Calculated properties

Ti3Co7 (C2/m), at 10 GPa | LAK | calculated band gap: 0.00 eV